Calculated properties

1. gaseous Ga(CH2SiMe3)Cl2, name: dichloro(trimethylsilylmethyl)gallium: PBE0-D3(BJ)//ωB97X-D3(BJ) (remark: not checked against measurements) adiabatic ionisation potential (AIP) 9.23 eV, AEA 1.24 eV, first VDE of the corresponding monoanion 2.37 eV
2. bare W(100) surface, one impact of a neutral 15 eV He atom, incident along the normal, on a line that passes 1.18 Å from W at the top and 1.79 Å from W at the top, slab at 0 K, depths below the host's highest atom, negative above it: r2SCAN molecular dynamics (remark: one trajectory, not a mean) projectile dNN (t = 0.5 fs) 3.48 Å, projectile dNN (t = 2.9 fs) 2.88 Å, projectile dNN (t = 5.3 fs) 2.30 Å, projectile dNN (t = 7.8 fs) 1.77 Å, projectile dNN (t = 10.5 fs) 1.38 Å, projectile dNN (t = 11.1 fs) 1.35 Å
3. gas-phase reaction Se(NHMe)2 → Se(NHMe) + NHMe: a collision-limit estimate on r2SCAN-D4//PBE0-D3(BJ) (remark: not checked against measurements) upper bound on log10(k∞/s⁻¹) at 200 °C -0.9, upper bound on log10(k∞/s⁻¹) at 300 °C 2.6, upper bound on log10(k∞/s⁻¹) at 400 °C 5.1
4. Lu-doped polar orthorhombic HfO2 (Pca2₁) with Lu on 6.25% of cation sites and charge-compensating vacancies on 1.56% of O sites, stress-free, one quasi-random Hf30Lu2O63 cell, uniform polarization reversal with the polar and spacer layers swapping roles: r2SCAN (remark: not checked against measurements) ΔE(reversed − initial), same dopant site occupancy 13.3 meV per formula unit, spontaneous polarisation along c, taken as half the switched charge 48.1 μC cm⁻²
5. [Si(C9H6NO)(OH)3]⁰(aq), trigonal bipyramidal, singlet, ligand bound by 1 phenolic O and 1 ring N; ligand, in any protonation state: 8-hydroxyquinolinate: B3LYP-D4/C-PCM with no outer waters length of the O–H bond to the most positive H atom 0.969 Å, zero-point energy 460.7 kJ/mol, coordination number of Si 5
6. the second transition state in the aqueous oxidation of the Si-Ge bond of SiH2(GeH3)-GeH3 (a cluster model of SiGe) by ClO⁻, 3 further explicit waters, etchant at 1 mol/L, multistep oxidation; at this point: Ge-O forms, Si-Ge breaks and O-Cl breaks: ωB97M-V/SMD//B3LYP-D4 Si(central)–Ge(leaving) Wiberg index 0.79, IAO charge on the central Si atom 0.60 e, charge of the departing Ge atom in the intrinsic atomic orbital basis 0.17 e
7. HfO2 (Pca21), Zr migration by the interstitial mechanism, path: the lowest for long-range travel along one line, charge +4: r2SCAN (remark: depends on the cell's size; a rival form or path lies close; not checked against measurements) migration volume ΔVm = ∂Em/∂P -4.0 Å^3, rate of change of the diffusion barrier with equibiaxial tensile strain in the (001) plane 80 meV/%, dE_m/dε (uniaxial stress ∥ [100], tensile ε > 0) 29 meV/%
8. atomic O adsorbed on amorphous Si3N4 with 4.3 NH2 and 4.3 NH per nm², coverage 0.86 per nm²: ωB97M-V//r2SCAN+rVV10 (remark: not checked against measurements; one small patch, and a learned potential made the glass; the surface is metastable, as it has a lower form; a bond of the surface opens) Ead (negative values indicate attraction to the surface) -3.42 eV, Ead referenced to 0.5 O2 -0.75 eV
9. reaction [SnF(OH)5]²⁻ + HF ⇌ [SnF2(OH)4]²⁻ + H2O in aqueous solution: r2SCAN-D4/SMD//B3LYP-D4 with 12 explicit outer waters (remark: not checked against measurements, and ωB97M-V/SMD's mean absolute error on binding constants is 1.8 log units) logarithmic equilibrium constant log K at 25 °C 5.0
10. *CHCHO → *C2H2 + *O over Mo(110): r2SCAN+rVV10//rev-vdW-DF2 (remark: the same calculation in rev-vdW-DF2 missed its lab check; the top lies below the separated reactants or products) energy barrier for the surface reaction from the adsorbed initial state -0.03 eV
11. substitutional P on the Si site at the Si-terminated CoSi2(111)/Ru(0001) coincidence interface, substituting on the most open Si site, one solute atom per 0.86 nm², matched at 7:13 surface cells, rotated by 5.2°, Ru strained by 2% and 2%: r2SCAN (remark: not checked against measurements; an idealized interface, with no sites tried inside the Ru) segregation energy relative to a substitutional site in bulk CoSi2 (negative = favorable segregation) 0.18 eV
12. bare Ru(0001) surface, bis(ethylcyclopentadienyl)ruthenium adsorbed on a full inhibitor layer of butylphosphonic acid (bound by BuPO3H2 → PC4H10O3* + ½ H2; 5.7 per nm²), less one molecule per cell,, 1.57 nm² cell: r2SCAN+rVV10 (remark: the reference layer relaxed to a lower form) smallest adsorbate–inhibitor H–H separation 2.12 Å, z(Ru, precursor) − z(top heavy atom, undisturbed layer) 2.4 Å, net Bader charge on the adsorbed molecule 0.01 e
13. palladium (Fm-3m, No. 225), N interstitial migration, under 1 bar of N2, as if the solution stayed dilute and no compound formed: r2SCAN+rVV10 + harmonic transition-state theory on rescaled r2SCAN geometries and vibrations (remark: the same calculation in r2SCAN missed its lab check on diffusivities; run without spin, though r2SCAN would give the crystal moments) log₁₀ of the permeability Φ (atoms m⁻¹ s⁻¹) at 100 °C -11.3, log₁₀ of the permeability Φ (atoms m⁻¹ s⁻¹) at 400 °C 1.9, log₁₀ of the permeability Φ (atoms m⁻¹ s⁻¹) at 800 °C 8.0
14. wurtzite GaN containing 33.3 at.% yttrium relative to total cations, (0001) film at +3% biaxial strain, one quasi-random Ga32Y16N48 cell, lowest unconstrained path found for polarization reversal in 48 formula units: HSE06 on r2SCAN+rVV10 geometries (remark: not checked against measurements) polarisation switching barrier 44.1 meV per formula unit
15. clean InP(110) with adsorbed H2O2, coverage 0.68 per nm², reacted: split into O (on P) and OH2 (on In), 1 O-O and 1 O-H bonds opened and 1 O-H bond formed: RPBE-D3//r2SCAN+rVV10 (remark: the same calculation in r2SCAN+rVV10 missed its lab check; other products may be lower) reactive adsorption energy from the gas (negative if exothermic) -3.87 eV
16. gas-phase EI fragmentation pathway InFI2 + e⁻ → InFI + I⁺ + 2e⁻: PBE0-D3(BJ)//ωB97X-D3(BJ) (remark: not checked against measurements) thermochemical threshold at 0 K 12.90 eV
17. natively oxidized Cu (modeled by Cu2O(100), 5.6 μ-OH/nm²) vs amorphous SiO2 (4.1 OH/nm²), initial uptake of (ethylcyclopentadienyl)(pyrrolyl)ruthenium with no inhibitor, precursor at 10 Pa: transition-state theory on r2SCAN+rVV10 (no better than guessing on published processes) (remark: this method missed its lab check on sticking probabilities; first steps on ideal surfaces, not a film's selectivity; one patch of a glass that a learned potential made; the limits are for a further step that takes 1 s or no time; the slab has a lower form; this approach missed its lab check on selectivity; uptake on SiO2 is rough; uptake on oxidised Cu may be too high) lower limit of the base-10 logarithm of the rate of uptake on oxidised Cu relative to that on SiO2 at 150 °C -7.1, log10(rox-Cu/r_SiO2) upper bound (150 °C) 0.0
18. (2×1)-reconstructed Si(001) with all other surface sites left bare, band of the Si-H stretch of SiH bonded to three Si (one mode per cell) at the reacting site after the step SiH2* → SiH* + H* (bridging neighbouring atoms of two dimers in one row (Si and Ge)), 2.4 nm² cell: rev-vdW-DF2 (remark: not checked against measurements; the product may have lower forms) IR intensity per cell with the field normal to the surface 8.4 km/mol
19. Ti5Si3 (P63/mcm), dissolved Ni, rich limits set by the pure elements or spontaneous vacancies, ignoring other compounds: r2SCAN (remark: not checked against measurements; a lower electronic state may exist) Ti-rich equilibrium activation enthalpy of interstitial diffusion, with its most stable site as the zero of energy 1.20 eV, Si-rich equilibrium activation enthalpy of interstitial diffusion, with its most stable site as the zero of energy 1.06 eV
20. Ag_4 on bare wz-ZnO(10-10), lowest form found, unreacted with the surface: r2SCAN+rVV10 (remark: this method missed its lab check) island binding energy per atom with respect to well-separated adatoms (> 0 if bound) 0.87 eV, reaction energy for cluster(N) → cluster(N−1) + isolated adatom, all adsorbed 1.29 eV, energy per atom relative to the bulk metal 0.94 eV, per-atom atomization energy of the supported cluster, to free atoms and the bare surface 2.23 eV, fragmentation energy into adsorbed clusters of 2 and 2 atoms 0.38 eV
21. SiH4 adsorbed on a free monolayer of WSe2, coverage 0.66 per nm², intact: HSE06-D3//r2SCAN+rVV10 (remark: not checked against measurements) Ead (negative values indicate attraction to the surface) -0.33 eV
22. SiF3I* -> SiF3* + I* on PtSi(011) with Si termination, in the b < a < c setting: rev-vdW-DF2 transition-state Si–I bond length for the bond being broken 2.51 Å, ν‡ (magnitude of the imaginary frequency, fixed slab) 89 cm^-1, transition-state net Bader charge of the adsorbate -0.08 e, ZPE difference between transition state and initial state -0.02 eV
23. amorphous indium gallium zinc oxide with an atomic ratio of In:Ga:Zn = 5:1:6, O atom (bonded to 2 In and 2 Zn; 3.76 Å from the defect) at interstitial H (charge +1; as a hydroxyl; nearest metals Zn at 2.6 Å, In at 2.7 Å, In at 2.7 Å, In at 2.9 Å and Zn at 2.9 Å): HSE06 on r2SCAN geometries (remark: such values missed their lab check; a learned potential made the glass) ¹⁷O C_Q 2.78 MHz
24. charge-compensated Gd/Ga co-doped polar orthorhombic Hf0.5Zr0.5O2 (Pca2_1) with Gd on 3.12% and Ga on 3.12% of cation sites and vacancies on 1.56% of O sites, stress-free, one quasi-random Hf15Zr15GdGaO63 cell, uniform polarization reversal with oxygen crossing the cation planes, through Pbcm: HSE06 on r2SCAN+rVV10 geometries (remark: not checked against measurements) polarisation switching barrier 164.4 meV per formula unit
25. gas-phase dissociative ionization e⁻ + HNEtMe → C2H5⁺ + NHMe + 2 e⁻, parent molecule: ethylmethylamine: CCSD(T)//ωB97X-D3(BJ) thermochemical threshold at 0 K 11.55 eV
26. interstitial N at the coincidence interface of B20 CoSi(001) with N-terminated TiN(111), most stable interstitial site, one solute atom per 1.15 nm², matched at 6:15 surface cells, rotated by 0°, TiN strained by 1.5% and -2.4%: r2SCAN (remark: not checked against measurements; an idealized interface, with no sites tried inside the TiN; may not be fully relaxed; the host has moments that may be an artifact; the interface was relaxed in a higher electronic state) interstitial segregation energy with respect to bulk CoSi (negative if segregation is exothermic) -3.18 eV
27. amorphous indium gallium zinc oxide with an atomic ratio of In:Ga:Zn = 1:2:1, H atom (of a hydroxyl; nearest O at 0.985 and 1.76 Å; its O has In at 2.06 Å (which has 6 O), In at 2.17 Å (6 O)) at interstitial H (charge -1; as a hydroxyl; nearest metals In at 2.5 Å, In at 2.6 Å, In at 2.6 Å, Ga at 2.9 Å and In at 3.0 Å): HSE06 on r2SCAN geometries (remark: such values missed their lab check, which had only other elements; a learned potential made the glass; it may ionize in a larger cell; metals trap two of the electrons, and in HSE06 such forms are almost never as stable as charge +1; includes a lasting rearrangement of the glass) NQCC C_Q for ²H 0.230 MHz, η (EFG) 0.10
28. AlMe2Cl adsorbed on amorphous SiO2 with 4.1 OH per nm², coverage 0.69 per nm², intact: RPBE-D3//r2SCAN+rVV10 (remark: the same calculation in r2SCAN+rVV10 missed its lab check; one small patch, and a learned potential made the glass; counts from the monomer, though the vapour can be largely dimers; the surface is metastable, as it has a lower form) Ead (negative values indicate attraction to the surface) -1.27 eV
29. gas-phase reaction AlCpMe2 → AlCpMe + Me: a collision-limit estimate on r2SCAN-D4//PBE0-D3(BJ) (remark: not checked against measurements) upper bound on log10(k∞/s⁻¹) at 200 °C -14.8, upper bound on log10(k∞/s⁻¹) at 300 °C -9.0, upper bound on log10(k∞/s⁻¹) at 400 °C -5.0
30. amorphous In-Ga-Zn oxide (In:Ga:Zn = 2:1:1), O atom (neighbours Ga at 1.84 Å (which has 4 O), Zn at 2.19 Å (4 O), In at 2.26 Å (5 O), In at 2.35 Å (5 O); 2.91 Å from the defect) at an O vacancy (charge 0; the missing O was bonded to 2 In, 1 Ga and 1 Zn; nearest metals Ga at 1.7 Å, In at 2.0 Å, In at 2.2 Å, Zn at 2.2 Å and Zn at 3.1 Å): LAK with a full core hole on r2SCAN geometries (remark: such values missed their lab check; a learned potential made the glass; it may ionize in a larger cell) shift in the O K-edge absorption threshold with respect to the same atom without the defect -0.19 eV, O K-edge XAS centroid shift vs. the same atom in the defect-free structure 0.15 eV
31. 4H-carborundum, N(C)–O(i) center, 4H polytype, charge 0, spin 1/2, on the quasi-cubic site of C, about Cs symmetry, nucleus: Si with 1 O at 1.62 Å, 2 C at 1.85 Å and 1 N at 1.95 Å, with the most spin: PBEsol on HSE06 geometries (remark: this charge is never the stable one; the isotropic part lacks core polarization) ²⁹Si Fermi contact term -242 MHz, b(²⁹Si) (A∥ = a + 2b) -25.4 MHz
32. Cl atom transfer from adsorbed TaCl5 to the Si-terminated TaSi2(10-12) surface, leaving TaCl4*: optB88-vdW//rev-vdW-DF2 (remark: this method puts whole depositions too far uphill) surface reaction energy ΔE, each adsorbate in its own cell -0.37 eV